| formula | space group | system | theory | result |
|---|---|---|---|---|
| I4KSb | C2/m, monoclinic | +1.5% biaxial strain in the (100) plane | r2SCAN+D3(BJ) | cell volume per atom 43.6 Å³/atom |
| A15 Nb3Al | Pm-3n | -1.5% uniaxial strain along [001] | PET-MAD-S 1.6 (machine-learned potential) | cell volume per atom 17.4 Å³/atom |
| GaAlSTeSe | P1 | - | GGA-PBEsol | cell volume per atom 26.0 Å³/atom |
| wurtzite boron monophosphide | - | +4.5% shear strain between [1-100] and [11-20] | rSCAN | hole conductivity effective mass (directional harmonic mean) 0.340 mₑ; total energy per atom referenced to zero strain 13.73 meV per atom; shear stress σ_s 8.392 GPa |
| SrLaLiSTe2 | Cmcm | - | GGA-PBEsol | enthalpy of formation -1.62 eV per atom |
| Ba4BiITe2 | I4/mmm, tetragonal | - | r²SCAN | hole conductivity effective mass (directional harmonic mean) 0.388 mₑ; G_H 15.73 GPa; Young's modulus (Voigt–Reuss–Hill average) 39.47 GPa; c11 68.09 GPa; c12 7.85 GPa |
| CdInGaGeN4 | I-4 | -1% uniaxial strain along [100] | LDA | calculated minimum direct band gap 0.696 eV |
| Au6SnTi | C2/m, monoclinic | +1.5% biaxial strain in the (001) plane | r²SCAN | maximum first-shell Au–neighbour separation r_max 3.103 Å; (001) out-of-plane strain -2.516 % |